According to r2SCAN ΔSCF on r2SCAN+rVV10 geometries, a C atom (bonded to 3 H and C) of intact adsorbed Pt(MeCp)Me3 on clean GaAs(110) surface (0.74 nm⁻² coverage) (remark: its lab check passed, but had no case like this; partly dissociated, with a bond stretched by over 18%) has a core-level C 1s binding energy (from the vacuum level of the adsorbate-free surface, calibrated to one measured line) of 289.94 eV.
According to RPBE ΔSCF on r2SCAN+rVV10 geometries, a C atom (bonded to 2 H, O and C; one of 4 alike) of intact adsorbed Si(OEt)4 on clean TiN(100) surface (0.86 nm⁻² coverage) (remark: its lab check passed, but had no case like this; the hole is probably overscreened in this small cell) has a core-level C 1s binding energy (from the Fermi level, calibrated to one measured line) of 287.40 eV.
At the HSE06 ΔSCF on r2SCAN+rVV10 geometries level, a C atom (bonded to 3 H and N; one of 3 alike) of intact adsorbed NMe3 on hydroxylated m-ZrO₂(1̄11) at a bridging OH coverage of 4.5 nm⁻² (0.75 nm⁻² coverage) (remark: its lab check passed, but had no case like this) shows a core-level C 1s binding energy (from the vacuum level of the adsorbate-free surface, calibrated to one measured line) of 290.31 eV.
According to PBEsol ΔSCF on r2SCAN+rVV10 geometries, a C atom (in C4H10Al; bonded to 2 H, C and Al) of reacted AlEt3 (split into C4H10Al (on Ga and O) and C2H5 (on Ga)) on bare (010)-oriented β-Ga₂O₃ surface (0.73 nm⁻² coverage) (remark: its lab check passed, but had no case like this; the surface is metastable, as it has a lower form; other products may be lower) has a core-level C 1s binding energy (from the vacuum level of the adsorbate-free surface, calibrated to one measured line) of 289.56 eV.
According to HSE06 ΔSCF on r2SCAN+rVV10 geometries, a C atom (bonded to 2 H, O and C) of intact adsorbed EtOH on clean Si(111) 2×2, adatom/rest-atom reconstructed (0.65 nm⁻² coverage) (remark: the real surface's full reconstruction is left out; less sure, as electrons probably drifted into a level that the hole pulls down) has a core-level C 1s binding energy (from the vacuum level of the adsorbate-free surface, calibrated to one measured line) of 292.60 eV.
According to PBEsol ΔSCF on r2SCAN+rVV10 geometries, a C atom (in CHCuO2; bonded to H, 2 O and Cu) of the adsorbed product of the step O-Cu(hfac)* + HCOOH → O-Cu(O2CH)* + Hhfac (earlier: Cu(hfac)2 binds at O-H and loses hfac as Hhfac) on α-cristobalite SiO₂(101) slab with single (Q3) silanols at a coverage of 4.9 nm⁻² (0.61 nm⁻² coverage) (remark: its lab check passed, but had no case like this; the product may have lower forms; less sure, as electrons probably drifted into a level that the hole pulls down) has a core-level C 1s binding energy (from the vacuum level of the adsorbate-free surface, calibrated to one measured line) of 294.28 eV.
At the PBEsol ΔSCF on r2SCAN+rVV10 geometries level, a C atom (in C2H5O; bonded to 2 H, O and C) of reacted Si(OEt)4 (split into C6H15O3Si (on Hf and O) and C2H5O (on Hf)) on bare monoclinic HfO2(001) (coverage 0.95 per nm²) (remark: its lab check passed, but had no case like this; the surface is metastable, as it has a lower form; other products may be lower) shows a core-level C 1s binding energy (from the vacuum level of the adsorbate-free surface, calibrated to one measured line) of 291.75 eV.
At the RPBE ΔSCF on r2SCAN+rVV10 geometries level, a C atom (bonded to 2 O and C) of intact adsorbed EtCOOH on pristine Co(0001) (1.19 nm⁻² coverage) (remark: its lab check passed, but had no case like this) shows a core-level C 1s binding energy (from the Fermi level, calibrated to one measured line) of 287.26 eV.
According to PBEsol ΔSCF on r2SCAN+rVV10 geometries, a C atom (bonded to 3 H and C; 3.5 Å above the adsorbate-free surface's top heavy atom; one of 3 alike) of intact adsorbed Si(OEt)4 on pristine Cu(111) (0.67 nm⁻² coverage) (remark: its lab check passed, but had no case like this) has a core-level C 1s binding energy (from the Fermi level, calibrated to one measured line) of 285.03 eV.
According to r2SCAN ΔSCF on r2SCAN+rVV10 geometries, a C atom (bonded to 3 H and C) of intact adsorbed EtOH on bare amorphous Al2O3 (coverage 0.90 per nm²) (remark: one small patch, and a learned potential made the glass; at best metastable, as a reacted form is lower) has a core-level C 1s binding energy (from the vacuum level of the adsorbate-free surface, calibrated to one measured line) of 291.23 eV.